Calculated properties

Mg3 Mn1 Ni8 in R3m, rhombohedral | phonons alone in PBEsol, with the spins held in order, at 300 K | electron mean free path due to electron-phonon scattering at room temperature 6.9 nm | intrinsic (phonon-limited) resistivity ρ at room temperature 18.97 uOhm cm
kagome Fe3Sn2 in R-3m, rhombohedral | phonons alone in PBEsol, with the spins held in order, at 300 K | electron mean free path due to electron-phonon scattering at room temperature 5.0 nm | intrinsic (phonon-limited) resistivity ρ at room temperature 51.86 uOhm cm